Simulation summary

Crystal, Space group, Theory, Remark, Energy relative to the composition-weighted average of Cu2HgSiSe4 and Au2HgSiSe4 in their I-42m forms [meV/atom]
CuAuHgSiSe4, I-4, HISS, doubtful: the cell and its end members may not have kept one structure, -1.853